{"formula": "monoclinic HfO2", "sg": "P2_1/c", "case": "Se-on-O substitution (Se_O), charge -1, spin 1/2, on the O site with 3 Hf at a mean 2.08 Å, about C1 symmetry, nucleus: Hf with 7 O at 2.04 to 2.26 Å, 6.71 Å from the atom with the most spin", "xc": "r2SCAN on HSE06 geometries", "remark": "hardly checked against measurements for such a metal; the orbital term is left out, and may be large; the isotropic part lacks core polarization", "A_iso(¹⁷⁷Hf) [MHz]": 7.43, "axial part (A∥ − A_iso)/2 of the ¹⁷⁷Hf hyperfine tensor [MHz]": 0.11}
{"formula": "ordered Hf0.5Zr0.5O2", "sg": "Pc", "case": "W-Al pair (W_Hf–Al_Hf), polar orthorhombic phase, Hf and Zr in alternate (001) planes, charge -1, spin 1, about C1 symmetry, nucleus: Hf with 7 O at 2.05 to 2.26 Å, 3.54 Å from the atom with the most spin", "xc": "DD-PBE0 on HSE06 geometries", "remark": "hardly checked against measurements for such a metal; the isotropic part lacks core polarization", "A_iso(¹⁷⁷Hf) [MHz]": 3.82, "axial part (A∥ − A_iso)/2 of the ¹⁷⁷Hf hyperfine tensor [MHz]": 0.25}
{"formula": "α-quartz SiO2", "case": "S-Hf pair (S_O–Hf_Si), charge +1, spin 1/2, about C1 symmetry, nucleus: Hf with 5 O at 1.89 to 2.54 Å and 1 S at 2.74 Å, part of the defect, 2.74 Å from the atom with the most spin", "xc": "r2SCAN on HSE06 geometries", "remark": "the isotropic part lacks core polarization", "A_iso(¹⁷⁷Hf) [MHz]": -17.8, "axial part (A∥ − A_iso)/2 of the ¹⁷⁷Hf hyperfine tensor [MHz]": -0.41}
{"formula": "hafnon (HfSiO4)", "case": "H-P pair (H_i–P_Si), charge -1, spin 1/2, about C1 symmetry, nucleus: Hf with 8 O at 2.09 to 2.33 Å, 3.76 Å from the atom with the most spin", "xc": "r2SCAN on HSE06 geometries", "remark": "this charge is never the stable one; the isotropic part lacks core polarization", "A_iso(¹⁷⁷Hf) [MHz]": 9.20, "axial part (A∥ − A_iso)/2 of the ¹⁷⁷Hf hyperfine tensor [MHz]": 1.40}
{"formula": "bixbyite Y2O3", "case": "Hf-Ca pair (Hf_Y–Ca_Y), charge +1, spin 1/2, on the Y site with 6 O at a mean 2.28 Å and the Y site with 6 O at a mean 2.28 Å, about C1 symmetry, nucleus: Hf with 6 O at 2.06 to 2.21 Å, part of the defect, 5.6 Å from the atom with the most spin", "xc": "r2SCAN on HSE06 geometries", "remark": "the isotropic part lacks core polarization", "A_iso(¹⁷⁷Hf) [MHz]": -0.21, "axial part (A∥ − A_iso)/2 of the ¹⁷⁷Hf hyperfine tensor [MHz]": 0.01}
{"formula": "zincblende GaP", "sg": "F-43m", "case": "Hf-on-Ga substitution (Hf_Ga), charge -1, spin 1, about C3v symmetry, nucleus: Hf with 4 P at 2.48 to 2.49 Å, part of the defect and with the most spin", "xc": "DD-PBE0 on HSE06 geometries", "remark": "hardly checked against measurements for such a metal; the orbital term is left out, and may be large; the isotropic part lacks core polarization", "A_iso(¹⁷⁷Hf) [MHz]": -2.49, "axial part (A∥ − A_iso)/2 of the ¹⁷⁷Hf hyperfine tensor [MHz]": -0.80}
{"formula": "hexagonal La2O3", "sg": "P-3m1", "case": "Hf-Hf pair (Hf_La–Hf_La), charge +1, spin 1/2, about C1 symmetry, nucleus: Hf with 5 O at 2.02 to 2.12 Å, part of the defect and with the most spin", "xc": "DD-PBE0 on HSE06 geometries", "remark": "this charge is never the stable one; the isotropic part lacks core polarization", "A_iso(¹⁷⁷Hf) [MHz]": 11.3, "axial part (A∥ − A_iso)/2 of the ¹⁷⁷Hf hyperfine tensor [MHz]": 5.38}